DFT results

Formula; Functional; Remark; Barrier height ΦBn [eV]; Barrier height ΦBp [eV]
IrTe₂/WSe₂ monolayer junction; r2SCAN+rVV10 with HSE06 band edges; this method failed a lab check: a barrier's change between two contacts, against spectra; 1.21; 0.537